PBEsol on r2SCAN geometries predicts that the recoil ejection of H2O from the surface of hydroxylated monoclinic HfO2(-111), with 2.3 terminal OH, 2.3 bridging OH and 2.3 H2O per nm² (recoil group: whole H2O, direction: outward normal, surface attachment: 1 O-Hf bond, depth of group's O below highest atom: 0.25 Å, cell: 1.31 nm², temperature: 0 K) (remark: not checked against measurements) has a frozen-atom removal energy (to take neutral H2O far away with every atom frozen) of 1.66 eV.